Calculated properties

Rb2AuBr (R-3m) by r²SCAN => electron effective mass 0.41 electron masses
Al2 As5 In4 P1 (P3m1) by WC => electron effective mass 0.03 electron masses
Cd6 S1 Te5 (C222) by r²SCAN => electron effective mass 0.10 electron masses
AuInSe2 (P1) by GGA-PBEsol => electron effective mass 0.47 electron masses
Cs2 Li2 O4 Sn1 (C2/m) by r²SCAN => electron effective mass 0.46 electron masses
cubic antiperovskite Sr3SiO by HISS+SOC => electron effective mass 0.08 electron masses
Ag1 As1 In2 Te2 (I-4m2) by HSE => electron effective mass 0.05 electron masses
O3 Si1 Zn1 (Amm2) by GGA-PBEsol => electron effective mass 0.41 electron masses
ordered Sc0.8In0.2N (Immm) by GGA-PBEsol => electron effective mass 0.29 electron masses
Mg2SiGeAs4 (I-4) by WC => electron effective mass 0.09 electron masses
F1 Hg1 Rb1 (P4/nmm) by PBEsol+D3 (remark: doubtful: it relaxed to a cell whose proportions differ from the given one's by over 8%) => electron effective mass 0.10 electron masses
RbAcS2 (P63/mmc) by EV93 => electron effective mass 0.73 electron masses